Computed values

Compound  Case  Method  Remark  Transition level above valence band of amorphous Si3N4 (+1/0) [eV]
O interstitial near the SiO2/Si3N4 interface  0.5 Å deep in the amorphous SiO2 measured from interface #2, number of Si bonds 2 for charge +2 e and 2 for charge -2 e  DFT (r2SCAN)  one site in one model; includes a wider rearrangement of the stack; the same calculation in HSE06 missed its lab check  0.60